ordered Sn₀.₇₅Ge₀.₂₅ in I4̄2d, #122, temperature: 300, bands: hse06, doping: 20 / Boltzmann transport at a constant relaxation time (r2SCAN's bands fitted to HSE06's, with spin-orbit coupling) / p-type Seebeck coefficient S (CRTA, p = 10²⁰ cm⁻³, T = 300 K) 60 μV/K / p-type conductivity mass at room temperature and a doping level of 10²⁰ cm⁻³ 0.31 m₀ / Fermi surface complexity factor at room temperature for a hole concentration of 10²⁰ cm⁻³ 1.6 / p-type PF_max (300 K, τ = 10 fs) 3.1 μW/(cm K²) / p-type PF_max (best axis, 300 K, τ = 10 fs) 3.1 μW/(cm K²) / ratio of the maximum p-type power factor along the best axis to the worst-axis power factor at the same carrier concentration and 300 K 1.0
AgBiTeSe in R3m, #160, temperature: 300, bands: hse06, doping: 20 / Boltzmann transport at a constant relaxation time (r2SCAN's bands fitted to HSE06's, with spin-orbit coupling) / p-type Seebeck coefficient S (CRTA, p = 10²⁰ cm⁻³, T = 300 K) 153 μV/K / p-type conductivity mass at room temperature and a doping level of 10²⁰ cm⁻³ 0.21 m₀ / Fermi surface complexity factor at room temperature for a hole concentration of 10²⁰ cm⁻³ 16.0 / p-type PF_max (300 K, τ = 10 fs) 32.3 μW/(cm K²) / p-type PF_max (best axis, 300 K, τ = 10 fs) 33.3 μW/(cm K²) / ratio of the maximum p-type power factor along the best axis to the worst-axis power factor at the same carrier concentration and 300 K 1.1
Ag₃SbTe₄ in I4̄2m, #121, temperature: 300, bands: hse06, doping: 20 / Boltzmann transport at a constant relaxation time (r2SCAN's bands fitted to HSE06's, with spin-orbit coupling) / p-type Seebeck coefficient S (CRTA, p = 10²⁰ cm⁻³, T = 300 K) 78 μV/K / p-type conductivity mass at room temperature and a doping level of 10²⁰ cm⁻³ 0.46 m₀ / Fermi surface complexity factor at room temperature for a hole concentration of 10²⁰ cm⁻³ 1.4 / p-type PF_max (300 K, τ = 10 fs) 3.5 μW/(cm K²) / p-type PF_max (best axis, 300 K, τ = 10 fs) 3.7 μW/(cm K²) / ratio of the maximum p-type power factor along the best axis to the worst-axis power factor at the same carrier concentration and 300 K 1.1
Li₂LaScMg₂Sb₄ in P3̄m1, #164, temperature: 300, bands: hse06, doping: 20 / Boltzmann transport at a constant relaxation time (r2SCAN's bands fitted to HSE06's, with spin-orbit coupling) / p-type Seebeck coefficient S (CRTA, p = 10²⁰ cm⁻³, T = 300 K) 51 μV/K / p-type conductivity mass at room temperature and a doping level of 10²⁰ cm⁻³ 0.45 m₀ / Fermi surface complexity factor at room temperature for a hole concentration of 10²⁰ cm⁻³ 0.8